Calculated properties

[optPBE-vdW] Sb4Se3 (No. 166), under 2 GPa (remark: without LO-TO splitting): highest phonon wavenumber at q = 0 (without LO–TO splitting) = 189 1/cm
[HSE06] Sn2CdZnBa2 (No. 12): volume per atom = 33.3 Å³/atom
[PBEsol] Al3P2As (No. 21), under 3 GPa (remark: without LO-TO splitting): highest phonon wavenumber at q = 0 (without LO–TO splitting) = 451 1/cm
[r2SCAN] delta-SnAu (No. 194), (0001) in-plane biaxial strain of -1.2%: softest optical mode frequency at q = 0 (negative if unstable) = 53.85 1/cm
[r2SCAN+D3(BJ)] V3GaO8 (Cm), -1.2% uniaxial strain along [010]: total magnetic moment per atom = 0.17 μ_B/atom
[SOGGA11] FePt5 (Cmmm): DOS near EF (about ±0.2 eV) = 1.047 states/eV per atom, near-EF spin polarization = -19.62 %, maximum atom-resolved spin moment = 3.253 μB
[ωB97X] CdNaClBr2 (No. 11): theoretical direct gap Eg,dir = 9.080 eV
[PBEsol] Au3Rb2CsP2 (No. 166): directional harmonic mean hole mass ⟨1/mh*⟩⁻¹ = 0.646 mₑ, shear modulus (VRH average) = 9.55 GPa, VRH Young's modulus = 25.28 GPa, elastic stiffness constant C11 = 33.21 GPa, elastic stiffness constant C12 = 12.18 GPa
[PBEsol] OsRbCsO2F4 (No. 8), under biaxial strain of +3% in the (001) plane, other dimensions fixed (remark: without LO-TO splitting): highest phonon wavenumber at q = 0 (without LO–TO splitting) = 927 1/cm
[AM05] ScY3Ge4 (No. 8): DOS near EF (about ±0.4 eV) = 0.517 states/eV per atom, energy of mixing ΔE_mix (reference states: ScGe and YGe, both in space group Cmcm) = 20.34 meV atom⁻¹
[r2SCAN] platinum: EPC constant λ = 0.678, average distance an electron travels between collisions at 300 K = 5.118 nm; vs experimental value: electron–phonon coupling constant 0.6 (empirical, from tunnelling, Tc and specific heat)
[r2SCAN] Ni2NbTi3 (No. 42) (remark: without LO-TO splitting): highest phonon wavenumber at q = 0 (without LO–TO splitting) = 309 1/cm
[MACE-MPA-0 (machine-learned potential)] SnAgBaSb (No. 63): E_form = -0.54 eV/atom
[optB88-vdW] AgLi2SbS4 (No. 121): directional harmonic mean hole mass ⟨1/mh*⟩⁻¹ = 1.950 mₑ
[PBEsol] HfTi3Ir4 (Imm2): bulk modulus B = 236 GPa
[r2SCAN] Cu3Ir (No. 25) (remark: doubtful): mean Fermi speed = 3.977 10⁵ m/s
[AM05] ZnHg3Se2Te2 (No. 25): E_form = -0.28 eV/atom
[r2SCAN+rVV10] Ag5Ir2 (No. 12): theoretical band gap = 0.00 eV
[r2SCAN] Pd2Ti2GeSi (No. 160): εs = 24.5
[r2SCAN] SnIn5 (No. 65): DOS near EF (about ±0.2 eV) = 0.448 states/eV per atom, direction-averaged Drude plasma frequency = 9.352 eV, direction-averaged resistivity scaling figure of merit (ρ0λ) = 8.186 10⁻¹⁶ Ω m²
[mBJ] InAl3P2SbAs (Amm2), at 6 GPa: theoretical direct gap Eg,dir = 0.552 eV
[rSCAN] InGeSb (No. 186): E_form = 0.10 eV/atom
[optB86b-vdW] KNaCa2Cl2Br4 (Amm2): energy of mixing ΔE_mix (reference states: KCaClBr2 and NaCaClBr2, both in space group Cmcm) = 2.616 meV atom⁻¹
[HSE06] PtNiCuAl3 (P4mm): E_form = -0.70 eV/atom